According to r2SCAN+rVV10, Ir(001) deposited on Ta-terminated Ta<sub>2</sub>N(10−11) has an interface distance d<sub>int</sub> of 1.51 Å.
According to r²SCAN, Sn in place of Si at the interface of ScSi(010) on Si(001) (1.69×10¹⁴ per cm²) (remark: an idealized interface; this method failed its lab check) has a solute segregation energy ΔE<sub>seg</sub> referenced to a bulk-like site in Si of -0.04 eV, an energy to transfer the dopant from the ScSi interior to the interface of -0.18 eV and an impurity energy in bulk ScSi relative to bulk silicon of 0.13 eV.
According to r2SCAN with HSE06 band edges, AlN(10-10) with a LaSn<sub>3</sub> overlayer (remark: this method failed its lab check) has a Schottky barrier Φ<sub>n</sub> of 2.39 eV and a Schottky barrier Φ<sub>p</sub> of 3.22 eV.
According to r2SCAN+rVV10 with HSE06 band edges, P-3m1 Pr2O2Se(0001) on P-3m1 MgO2H2(0001) (remark: 4f levels left out) has a VBO (Pr<sub>2</sub>O<sub>2</sub>Se relative to MgO<sub>2</sub>H<sub>2</sub>) of 2.40 eV and a CBO (Pr<sub>2</sub>O<sub>2</sub>Se relative to MgO<sub>2</sub>H<sub>2</sub>) of -1.15 eV.
According to r2SCAN+rVV10, I-42d ZnSnSb2(110) on Fd-3m La2Hf2O7(110) has a work of interfacial separation of 0.50 J/m^2, a shortest interatomic distance across the interface of 2.00 Å and an interfacial dipole of 1.11 eV.
At the r2SCAN+rVV10 level, Mo<sub>2</sub>N(001)/LiI(100) shows a shortest interatomic distance across the interface of 2.14 Å and an interfacial dipole of 0.54 eV.
According to r²SCAN, crystalline AuNb on amorphous Al2O3 with 2 O/nm² between them (remark: a learned potential made the glass; this method failed its lab check) has a metal gate effective work function of 4.346 eV.
At the r2SCAN+rVV10 level, Sc<sub>2</sub>S<sub>3</sub>(001)/Bi<sub>2</sub>Te<sub>3</sub>(0001) shows a work of interfacial separation of 0.36 J/m^2, a shortest interatomic distance across the interface of 3.23 Å and an interfacial dipole of 0.31 eV.
At the r2SCAN with HSE06 band edges level, AlN(000-1) with a Ni<sub>3</sub>Sn<sub>4</sub> overlayer (remark: this method failed its lab check) shows a Schottky barrier Φ<sub>n</sub> of 3.06 eV and a Schottky barrier Φ<sub>p</sub> of 2.55 eV.
According to r2SCAN+rVV10, hexagonal ZnS(10-10)/Bi<sub>2</sub>O<sub>2</sub>Se(101) has a work of interfacial separation of 0.62 J/m^2, a shortest interatomic distance across the interface of 2.42 Å and an interfacial dipole of 0.99 eV.
At the r2SCAN+rVV10 level, Ag(111) deposited on β-gallia-type Ga<sub>2</sub>O<sub>3</sub>(100) shows an interface distance d<sub>int</sub> of 2.61 Å.
At the r²SCAN level, crystalline HfV deposited on a-HfO<sub>2</sub>, with 7 interfacial O atoms per nm² (remark: a learned potential made the glass; this method failed its lab check) shows a metal gate effective work function of 3.514 eV.
According to r2SCAN+rVV10, Nb(110) deposited on GaN(11−20) (remark: this method failed its lab check) has a work of separation (WoS) of 2.96 J/m^2, a W<sub>ad</sub> (capped at 2γ_metal) of 2.96 J/m^2 and a Young–Dupré contact angle of 79 degrees.
At the r2SCAN+rVV10 with HSE06 band edges level, a WC(11-20)/KAlF<sub>4</sub>(001) stack (remark: this method failed a lab check: a barrier's change between two metals on one substrate) shows a Schottky barrier Φ<sub>n</sub> of 4.70 eV and a Schottky barrier Φ<sub>p</sub> of 4.99 eV.
At the HSE06 level, Se-for-Si substitution at the TiSi<sub>2</sub>(010)/Si(001) interface, TiSi<sub>2</sub> in the C54 phase (2D concentration of 1.35×10¹⁴ atoms per cm²) (remark: the contact is strongly strained; an idealized interface; the same calculation in r2SCAN failed its lab check) shows a relative energy when substituting for Si in the bulk-like region of Si (main interface site = 0) of 2.38 eV, an energy change on moving the impurity from the main interface site to a substitutional site in the third atomic layer of Si of 0.26 eV, an energy with respect to the main interfacial site when replacing Si in the first atomic layer of silicon of 0.02 eV, an energy change on moving the impurity from the main interface site to a substitutional Si site in the second atomic plane of C54-TiSi<sub>2</sub> of 0.00 eV and a substitutional impurity energy on the Si site in bulk C54-TiSi<sub>2</sub>, relative to the main interface site of 0.71 eV.
According to r2SCAN+rVV10, Fm-3m La(100) on P-3m1 Pr2O2Se(01-11) has a shortest interatomic distance across the interface of 2.32 Å and an interfacial dipole of 0.42 eV.
At the r2SCAN+rVV10 with HSE06 band edges level, an Y<sub>2</sub>BiO<sub>2</sub>(103)/hexagonal BN(0001) stack (remark: this method failed a lab check: a barrier's change between two metals on one substrate) shows a Schottky barrier Φ<sub>n</sub> of 1.85 eV and a Schottky barrier Φ<sub>p</sub> of 3.67 eV.
At the r2SCAN+rVV10 level, Bi(0001) deposited on GaN(10−10) (remark: this method failed its lab check) shows a work of separation (WoS) of 0.58 J/m^2 and a W<sub>ad</sub> (capped at 2γ_metal) of 0.58 J/m^2.
At the r2SCAN with HSE06 band edges level, CdTe(001) with a Sc<sub>3</sub>Si<sub>5</sub> overlayer (remark: this method failed a lab check: a barrier's change between two contacts on one III–V crystal; this method failed a lab check: a barrier's change between two nitrides or other such compounds on Si or Ge) shows a Schottky barrier Φ<sub>n</sub> of 0.24 eV and a Schottky barrier Φ<sub>p</sub> of 1.01 eV.
At the r²SCAN level, GaN(0001) with a LaZn<sub>5</sub> overlayer shows a specific interface energy γ<sub>i</sub> of 1.03 J/m^2.
According to r2SCAN+rVV10, Rh(111) deposited on Ta<sub>2</sub>O<sub>5</sub>(111) (remark: this method failed a lab check: a work of adhesion's change between two substrates) has a work of separation (WoS) of 1.40 J/m^2, a W<sub>ad</sub> (capped at 2γ_metal) of 1.40 J/m^2 and a Young–Dupré contact angle of 119 degrees.
According to r2SCAN+rVV10, monoclinic Al<sub>2</sub>O<sub>3</sub>(100)/InGaP<sub>2</sub>(001) [zincblende (100)] has a work of interfacial separation of 0.50 J/m^2, a shortest interatomic distance across the interface of 2.13 Å and an interfacial dipole of -0.90 eV.
At the r2SCAN+rVV10 level, Na(110) deposited on polar orthorhombic hafnia-type ZrO<sub>2</sub>(210) shows an interface distance d<sub>int</sub> of 1.56 Å.
According to r2SCAN with HSE06 band edges, BeTe(110) with a TaSi<sub>2</sub> overlayer (remark: this method failed a lab check: a barrier's change between two contacts on one III–V crystal; this method failed a lab check: a barrier's change between two nitrides or other such compounds on Si or Ge) has a Schottky barrier Φ<sub>n</sub> of 1.59 eV and a Schottky barrier Φ<sub>p</sub> of 0.82 eV.
According to HSE06, Te-for-Si substitution at the TiSi<sub>2</sub>(311)/Si(111) interface, TiSi<sub>2</sub> in the C54 phase (2D concentration of 1.3×10¹⁴ atoms per cm²) (remark: the contact is strongly strained; an idealized interface; the same calculation in r2SCAN failed its lab check) has a relative energy when substituting for Si in the bulk-like region of Si (main interface site = 0) of 1.90 eV, an energy change on moving the impurity from the main interface site to a substitutional site in the third atomic layer of Si of 0.62 eV, a substitutional impurity energy in the second atomic plane of silicon, referenced to the principal interface site of 0.00 eV and a substitutional impurity energy on the Si site in bulk C54-TiSi<sub>2</sub>, relative to the main interface site of 0.58 eV.
At the r2SCAN+rVV10 with HSE06 band edges level, a PtGe<sub>2</sub>(110)/SrF<sub>2</sub>(110) stack (remark: this method failed a lab check: a barrier's change between two metals on one substrate) shows a Schottky barrier Φ<sub>n</sub> of 3.38 eV and a Schottky barrier Φ<sub>p</sub> of 5.69 eV.
At the r2SCAN+rVV10 with HSE06 band edges level, the cubic CdSe(110)/GeS(100) heterojunction shows a VBO (CdSe relative to GeS) of -0.82 eV and a CBO (CdSe relative to GeS) of -1.12 eV.
According to r2SCAN+rVV10, the Mo<sub>x</sub>W<sub>1−x</sub>S<sub>2</sub> (x = 0.5)/PtSeS vdW heterojunction has an interface binding energy of 16.00 meV/Å^2, a vertical distance between the layers of 3.363 Å and an interfacial dipole of -0.034 eV.
According to r2SCAN+rVV10 with HSE06 band edges, a Sn(100)/cubic GaN(110) stack (remark: this method failed a lab check: a barrier's change between two metals on one substrate) has a Schottky barrier Φ<sub>n</sub> of 0.82 eV and a Schottky barrier Φ<sub>p</sub> of 2.18 eV.
According to r²SCAN, PbTl on amorphous Al2O3 (remark: a learned potential made the glass; this method failed a lab check: effective work function on HfO₂) has a metal gate effective work function of 3.887 eV.
According to r²SCAN, Ge(001) with a ZrW<sub>2</sub> overlayer has a specific interface energy γ<sub>i</sub> of 0.03 J/m^2.
According to HSE06 + SOC, the Hg<sub>0.3125</sub>Zn<sub>0.25</sub>Mg<sub>0.4375</sub>Se–Al<sub>0.8125</sub>Ga<sub>0.1875</sub>As<sub>0.25</sub>Sb<sub>0.75</sub> heterointerface, pseudomorphic on InP(110) has a VBO (Hg<sub>0.3125</sub>Zn<sub>0.25</sub>Mg<sub>0.4375</sub>Se relative to Al<sub>0.8125</sub>Ga<sub>0.1875</sub>As<sub>0.25</sub>Sb<sub>0.75</sub>) of -1.498 eV, a calculated E<sub>g</sub>(Hg<sub>0.3125</sub>Zn<sub>0.25</sub>Mg<sub>0.4375</sub>Se) of 1.700 eV and a calculated E<sub>g</sub>(Al<sub>0.8125</sub>Ga<sub>0.1875</sub>As<sub>0.25</sub>Sb<sub>0.75</sub>) of 1.046 eV.